- low-density amorphous structure of InGaZnO₄ at 5.53 grams per cubic centimetre, O atom (bonded to 3 In; 3.50 Å from the defect) at interstitial H (charge -1; as a hydroxyl; nearest metals Zn at 2.4 Å, Ga at 2.5 Å, In at 2.5 Å, In at 2.8 Å and Ga at 3.2 Å): r²SCAN (remark: not checked against measurements; a learned potential made the glass; metals trap two of the electrons, and in HSE06 such forms are almost never as stable as charge +1; includes a lasting rearrangement of the glass; without the cell's charged background, about 0.2 eV higher per unit of positive charge; with the core hole its sign may differ) initial-state contribution to the O 1s binding energy shift from the average over O atoms in the defect-free film -0.44 eV, O 1s binding energy shift in the initial-state approximation, relative to the same atom without the defect -0.04 eV